DFT results

[HSE] Cu3In5Sb2S6 in I-43m: calculated VBM–CBM gap = 1.0 eV
[GGA-PBEsol] BaSrSiO4 in P212121, orthorhombic: shear modulus G = 49 GPa, Young's modulus E = 123 GPa
[r2SCAN+D4] Sb4Te3 (0001) in R-3m, rhombohedral: E_vac − EF = 4.4 eV
[r²SCAN] La3YIr2 in R-3m, (0001) surface: E_vac − EF = 2.6 eV
[r²SCAN] SrMgHf2S6 in C2/m, monoclinic: density = 4.39 g/cc, E_hull (compound itself excluded from the hull) = -6 meV atom⁻¹, crystal binding energy relative to isolated atoms = 5.33 eV/atom
[HSE] NaLiZnB2O5 in P-1: calculated VBM–CBM gap = 5.7 eV
[r²SCAN] ScRu2Al in Fm-3m, cubic: average volume per atom = 15 Å3/atom
[r²SCAN] Tc6CoIr3 in P21/m, monoclinic: formation energy from the elements = -0.2 eV/atom
[r²SCAN] LaAl4 in I4/mmm, tetragonal: shear modulus G = 29 GPa, Young's modulus E = 77 GPa
[HSE] MgZnBeF6 in Pna21, orthorhombic: formation energy from the elements = -3.1 eV/atom
[r2SCAN+U] K7Mo3O13 in P-1 (remark: the magnetic order is undecided): largest atom-resolved magnetic moment = 0.92 μ_B, Js = 0.03 T, energy advantage of parallel spin alignment over the best alternative arrangement = 0.0 meV per magnetic atom
[r²SCAN] Sr2Hf3N5 in R-3m, rhombohedral: average volume per atom = 14 Å3/atom
[an estimate of Ce³⁺'s light (r2SCAN+U ΔSCF and a learned potential's force constants)] Li3YI6 in C2, monoclinic: estimated Ce³⁺ Stokes shift = 0.08 eV, estimated bandwidth of each component of the Ce³⁺ emission doublet at 300 K = 108 meV
[r²SCAN] CoNi3Si4 in P21/m, monoclinic: formation energy from the elements = -0.5 eV/atom
[r2SCAN+rVV10] WSb2O8 in Cmcm, orthorhombic: average volume per atom = 14 Å3/atom
[r²SCAN] EuAg7TiV7O8F32 in P1, triclinic (remark: the magnetic order is undecided): largest atom-resolved magnetic moment = 6.28 μ_B, Js = 0.11 T, energy advantage of parallel spin alignment over the best alternative arrangement = 0.0 meV per magnetic atom
[r²SCAN] Zr6RuO in P-1: density = 7.19 g/cc, E_hull (compound itself excluded from the hull) = 56 meV atom⁻¹, crystal binding energy relative to isolated atoms = 6.30 eV/atom, density of states at the Fermi level = 0.47 per eV per atom
[HSE] CsNdS2 in R-3m (remark: 4f levels left out): calculated minimum direct band gap = 3.42 eV, calculated fundamental gap including spin–orbit effects = 2.94 eV
[r²SCAN] Mo2Se3S (01-18) in R3m, rhombohedral (remark: may be polar): γ_surf = 0.7 J/m2
[r²SCAN] Ta2NbCo3Si3 in Pnma, orthorhombic: net magnetization = 0.0 μ_B/atom
[r²SCAN] Co24Al5 (110) in I-43m, cubic: E_vac − EF = 4.6 eV
[HSE06, as a correction to r2SCAN+rVV10] La3Sc2AsS6 (100) in Cmc21, orthorhombic: HSE06 ionisation potential (IP) for the lowest-energy facet = 3.69 eV, electron affinity χ calculated with HSE06 = 2.36 eV
[r²SCAN] Ba3Sc2H6O3 in R-3c, rhombohedral: density = 4.55 g/cc, E_hull (compound itself excluded from the hull) = 125 meV atom⁻¹, crystal binding energy relative to isolated atoms = 4.28 eV/atom
[r²SCAN] defect chalcopyrite ZnGa2S4: net magnetization = 0.0 μ_B/atom